DFT results

When Ba2(AsO4)F (Pbcm, orthorhombic) is calculated with r2SCAN meta-GGA, the ΔEf is -2.8 eV per atom.